DFT results

zincblende Si0.5Ge0.5, point defect Cr_Si, chemically ordered alloy, total spin moment of 2 μ_B in the 0 charge state and 3 μ_B in the -1 charge state by HISS (remark: may be a broken-symmetry spin state; from an extrapolated curve; such barriers missed their lab check, and real ones can be far lower) -> classical electron trapping barrier from configuration-coordinate potential energy curves, defect charge 0 before capture 0.46 eV, height of the crossing point above the initial-state minimum in the configuration coordinate diagram, hole capture at q = -1 0.82 eV
gas-phase dissociation MoO2Cl2(py) → MoO2Cl(py) + Cl, py: pyridine by B2GP-PLYP-D3(BJ)//ωB97X-D3(BJ) (remark: not checked against measurements) -> bond strength (BDE, 0 K) 3.52 eV
Rh on W's site in amorphous W36Si14N50, mean over sites by DFT-r2SCAN (remark: a learned potential made the glass) -> Bader partial charge of rhodium -0.11 e, Bader volume of Rh 16.3 Å3, Rh magnetic moment 0.0 μB, separation of the rhodium atom from its closest neighbor 2.14 Å
HfO2 glass, one Kr atom, one amorphous cell, at the diffusion path's bottleneck, nearest atom 1.18 Å from its center in the gas-free matrix, minimum penetrant–matrix distance Kr–O 2.43 Å by rev-vdW-DF2 on r2SCAN+rVV10 geometries (remark: not checked against measurements; a learned potential made the glass; bonds of the glass change; the gas only turns or shifts at the saddle; the barrier is only a lower bound for its path; a lower path may be missing) -> permeation barrier (highest point on the lowest-barrier path through the glass, relative to the free gas) 7.30 eV, migration energy Em (deepest site to the peak of the lowest-barrier path across the glass) 4.94 eV
clean W(110), surface W atom (bonded to 10 W, and to Al of the adsorbate; level with the adsorbate-free surface's top heavy atom; one of 2 alike) beside reacted AlMe2(OiPr) (split into C4H10AlO (on W) and CH3 (on W)), surface coverage 0.88 nm⁻² by r2SCAN on r2SCAN+rVV10 geometries (remark: other products may be lower) -> ground-state q_Bader(W) -0.37 e, net Bader charge of the core-ionized tungsten atom, core-hole charge included -1.01 e, range (max − min) of W 4f7/2 shifts over like atoms in the initial-state approximation 0.08 eV
amorphous mixed oxide of indium, gallium and zinc in the atomic proportions 4:1:1, O atom (bonded to 2 In and 1 Ga; 3.84 Å from the defect) at an O vacancy holding one H (charge -1; as H on metal; the missing O was bonded to 2 In, 1 Ga and 1 Zn; nearest metals Zn at 1.8 Å, In at 1.8 Å, Zn at 2.5 Å, In at 2.7 Å and In at 3.5 Å) by HSE06 on r2SCAN geometries (remark: such values missed their lab check; a learned potential made the glass; it may ionize in a larger cell; metals trap two of the electrons, and in HSE06 such forms are almost never as stable as charge +1) -> ¹⁷O C_Q 5.09 MHz
InGaZnO4 in the amorphous phase, Ga atom (with a share of the trapped electrons; neighbours O at 1.88, 1.99, 2.09 and 2.11 Å; nearest metal Zn at 2.41 Å; 4.67 Å from the defect) at interstitial H (charge -1; as a hydroxyl; nearest metals Zn at 2.5 Å, Zn at 2.6 Å, In at 2.6 Å, In at 2.8 Å and Ga at 2.9 Å) by HSE06 on r2SCAN geometries (remark: such values missed their lab check; a learned potential made the glass; metals trap two of the electrons, and in HSE06 such forms are almost never as stable as charge +1; includes a lasting rearrangement of the glass) -> C_Q (e²qQ/h) of ⁷¹Ga -25.2 MHz, quadrupolar asymmetry parameter ηQ 0.20
the gas-phase dissociation HfCl3(OtBu)⁻ → HfCl3 + OtBu⁻ by ωB97M-V//ωB97X-D3(BJ) (remark: not checked against measurements) -> fragmentation energy at 0 K 4.36 eV
interstitial H in amorphous In-Ga-Zn oxide (In:Ga:Zn = 1:4:1), mean over samples by HSE06 + transition-state theory with r2SCAN prefactors (remark: a learned potential made the glass; the activation energy is too high, to judge by measurements) -> log10 of the defect diffusion coefficient in cm²/s for charge state +1 at 100 °C -20.1, log10 of the defect diffusion coefficient in cm²/s for charge state +1 at 200 °C -16.1, log10 of the defect diffusion coefficient in cm²/s for charge state +1 at 300 °C -13.6, log10 of the defect diffusion coefficient in cm²/s for charge state +1 at 400 °C -11.8
La-doped HfO2/SiO2 on Si(001), O atom (bonded to 1 Si at 1.61 Å and 1 Hf at 1.96 Å with an angle of 133°; 1.3 Å into the amorphous SiO2 from the SiO2/HfO2 interface nearest the channel's lower face) in a stack by r2SCAN ΔSCF on HSE06 geometries (remark: atoms' shifts narrowly missed their lab check; one small model of the interface) -> O 1s core-level shift (CLS) from the average BE inside the amorphous SiO2 covering the channel's upper face -1.12 eV
[Ga(H2O)6]3+ + C2H3O3- = [Ga(C2H3O3)(H2O)4]2+ + 2 H2O (aqueous), ligand, in any protonation state: glycolate by PBE0-D3(BJ)/SMD//B3LYP-D4 with 12 explicit outer waters (remark: the same calculation in ωB97M-V/SMD missed its lab check; the method's mean absolute error on like measurements is 2.2 log units) -> log10 of the association constant at 25 °C 9.2
gaseous BH2F, name: fluoroborane by ωB97M-V without VV10//ωB97X-D3(BJ) (remark: not checked against measurements) -> mean static electronic polarisability 2.53 Å3
SiO2/Si(001) (model 2), O vacancy with added 2 F (charge 0; 0.4 Å into the amorphous SiO2 from the interface; nearest its centre are F at 1.0 Å, F at 1.4 Å and Si at 2.1 Å) in a stack by PBEsol on HSE06 geometries (remark: atoms' shifts narrowly missed their lab check; one small model of the interface) -> initial-state O 1s XPS shift produced by the defect at a single atomic site 3.9 Å from its center 0.00 eV, initial-state Si 2p XPS shift produced by the defect at a single atomic site 4.0 Å from its center -0.21 eV, initial-state Si 2p XPS shift produced by the defect at a single atomic site 4.1 Å from its center 0.12 eV, initial-state O 1s XPS shift produced by the defect at a single atomic site 4.2 Å from its center 0.01 eV, initial-state O 1s XPS shift produced by the defect at a single atomic site 4.4 Å from its center -0.08 eV, defect-induced ΔEB(Si 2p) (initial state, one atom 4.6 Å from the defect center, lower of 2 distinct values there) -0.05 eV
cyclopentadienyl on the Mo(110) surface, slab area 1.12 × 10⁻¹⁴ cm² per cell by rev-vdW-DF2 -> surface work function at 3.6 adsorbates/nm² 3.58 eV, mean net charge per adsorbate from Bader analysis, coverage 3.6 per nm² -1.05 e
SiHMe3 adsorbed on β-Si3N4(0001) with 6.0 OH and 6.0 NH per nm², coverage 0.67 per nm², intact by r2SCAN+rVV10 (remark: not checked against measurements; the surface is metastable, as it has a lower form) -> adsorption energy (negative if bound) -0.58 eV
GaN, layered hexagonal, buckling suppressed by constraint, Lu dopant on 16.7% of cation sites, Ga40Lu8N48 SQS supercell, one configuration, coherent with wurtzite (0001) at -2% biaxial strain by r2SCAN+rVV10 -> cell volume divided by the number of cation sites 24.56 Å3, c-to-a ratio 1.731, (σxx + σyy)/2 with z along the plane normal, tensile positive -19.0 GPa
gas-phase oxidative addition of HI to RhCl(CO) to form RhHClI(CO) by r2SCAN-D4//ωB97X-D3(BJ) (remark: the same calculation in ωB97M-V missed its lab check on transition metals' reaction enthalpies) -> enthalpy change from reactants to products at 298 K -173.8 kJ/mol
SrHfO3 in its perovskite form, biaxially strained (001) film, ε = +3%, Pnma structure by r2SCAN+rVV10 (remark: not checked against measurements) -> effective coordination number (ECN) of hafnium 5.9, largest deviation of Hf from its ideal lattice site 0.00 Å, largest deviation of O from its ideal lattice site 0.46 Å
aq. reaction producing CH3COOH + Si(OH)(SiH3)2(OSiH3) from CH3C(O)OOH + SiH(SiH3)2(OSiH3), solutes in molecular (undissociated) form, 1 M in pure water, implicit solvation only by ωB97M-V/SMD//B3LYP-D4 (remark: checked against only a few measurements) -> ΔG_rxn at 25 °C -434.4 kJ/mol, ΔE_rxn (electronic) -443.2 kJ/mol
rearranged form of hydroxylated hexagonal La2O3(0001), with OH, after replacing 5.0 OH per nm² by Cl, reaction OH(surface) + 1/2 Cl2(g) → Cl(surface) + 1/2 O2(g) + 1/2 H2(g), 1.20 nm² cell by r2SCAN+rVV10 (remark: not checked against measurements; a rebuilt layer, which a real surface needn't reach) -> average reaction energy from zero to this coverage 0.56 eV
GaAs (F-43m), under equibiaxial tensile strain in the (111) plane, relaxed along the normal by RPBE -> true stress averaged over the two in-plane directions at ε_biax = 0.8% 1.03 GPa, true stress averaged over the two in-plane directions at ε_biax = 2% 2.43 GPa, true stress averaged over the two in-plane directions at ε_biax = 4% 4.43 GPa, true stress averaged over the two in-plane directions at ε_biax = 6% 6.03 GPa, true stress averaged over the two in-plane directions at ε_biax = 8% 7.25 GPa, true stress averaged over the two in-plane directions at ε_biax = 10% 8.16 GPa
bare Ru(0001), (cyclopentadienyl)tris(dimethylamido)hafnium adsorbed on a full inhibitor layer of trichloro(propyl)silane (bound by Si(nPr)Cl3 → SiC3H7Cl* + 2 Cl*; 1.3 per nm²), 1.57 nm² cell, gas at 10 Pa by transition-state theory on optB88-vdW//r2SCAN+rVV10 (remark: not checked against measurements; with estimated vibrations) -> log10(equilibrium coverage) of the molecularly adsorbed species at 250 °C, as a fraction of sites and with reactions neglected 0.0
CO2* → CO* + O* on Al/Rh-terminated RhAl(110) by harmonic transition-state theory on RPBE//rev-vdW-DF2 -> log10 of the site-normalized backward rate constant in s⁻¹ at unit coverages, 300 °C -1.8, common logarithm of the reaction probability per molecule striking the surface from the gas at 300 °C -8.9
NiAl (Pm-3m), Co on Ni's site at the antiphase boundary on (112), with a shift of 1/2[11-1] by RPBE on r2SCAN geometries (remark: not checked against measurements; this method finds another magnetic state) -> E_seg at the site nearest the fault plane, negative for binding 0.214 eV, ΔE_seg (most favorable site near the fault, negative = segregation favored) -0.032 eV
the gas-phase reaction Si(CH3)3(OCH(CH2N(CH3)2)(CH3)) → CH3N(CH3)CH2CHCH2 + Si(CH3)3(OH) by RPBE//PBE0-D3(BJ) (remark: the same calculation in ωB97M-V missed its lab check on main-group barriers) -> one-step enthalpy of activation, 298 K 215.4 kJ/mol
gas-phase reaction Al(N(CH3)2)2I → Al(N(CH3)2)I + N(CH3)2 by a collision-limit estimate on PBE0-D3(BJ) with Lindemann falloff (remark: not checked against measurements) -> log10 of an upper bound on the rate constant in s⁻¹ at 300 °C, in 100 Pa of N2 -12.0
an isolated pair of neutral Rh and W atoms, lowest electronic state found, spin-unrestricted by scalar-relativistic r2SCAN -> net number of unpaired spins at a separation of 0.4 Å 3, net number of unpaired spins at a separation of 0.45 Å 5, net number of unpaired spins at a separation of 0.5 Å 5, net number of unpaired spins at a separation of 0.6 Å 5, net number of unpaired spins at a separation of 0.7 Å 5, net number of unpaired spins at a separation of 0.9 Å 3
the gas-phase ligand exchange MoO2Br2 + SiH(CH3)3 → MoH(O)2Br + SiBr(CH3)3 by PBE0-D3(BJ)//ωB97X-D3(BJ) (remark: not checked against measurements) -> activation enthalpy at 298 K relative to the separated reactants on the singlet surface 69.1 kJ/mol
amorphous In-Ga-Zn oxide (In:Ga:Zn = 1:3:6), In atom (bonded to 4 O; to 5 O without the defect; 2.82 Å from the defect) at an O vacancy (charge 0; the missing O was bonded to 1 In, 1 Ga and 2 Zn; nearest metals Ga at 1.7 Å, Zn at 1.7 Å, Zn at 1.9 Å, In at 2.8 Å and Ga at 3.5 Å) by HSE06 on r2SCAN geometries (remark: such values missed their lab check, which had only other elements; a learned potential made the glass) -> ¹¹⁵In quadrupole coupling C_Q (eQV_zz/h) 305 MHz
porous OSG (SiCOH) with CH3/Si = 2/3 (Si27C18O45H54 cell), one triplet O2 molecule, one amorphous cell, at the diffusion path's bottleneck, nearest atom 3 Å from its center in the gas-free matrix, minimum penetrant–matrix distance O–H 2.84 Å by rev-vdW-DF2 on r2SCAN+rVV10 geometries (remark: not checked against measurements; the glass is a bond-switching model; the search can miss sites where the gas takes an electron or reacts; a lower path may be missing; the top is approximate, as no saddle converged) -> permeation barrier (highest point on the lowest-barrier path through the glass, relative to the free gas) -0.12 eV, migration energy Em (deepest site to the peak of the lowest-barrier path across the glass) 0.04 eV
amorphous mixed oxide of indium, gallium and zinc in the atomic proportions 3:1:1, Ga atom (bonded to 5 O at 1.90 to 2.05 Å), melt-quench model no. 1, without defects by r2SCAN with semicore states (remark: such values missed their lab check; a learned potential made the glass) -> C_Q (e²qQ/h) of ⁷¹Ga 17.8 MHz
SiF4(ads) → SiF3(ads) + F(ads) on Si-terminated NiSi2(111) by harmonic transition-state theory on rev-vdW-DF2 (remark: this method missed its lab check on barriers) -> log₁₀ of the forward rate constant kf (s⁻¹) at 200 °C 1.6, log₁₀ of the forward rate constant kf (s⁻¹) at 300 °C 3.4, log₁₀ of the forward rate constant kf (s⁻¹) at 400 °C 4.6, log10 of the site-normalized backward rate constant in s⁻¹ at unit coverages, 300 °C -1.3, common logarithm of the reaction probability per molecule striking the surface from the gas at 300 °C -10.0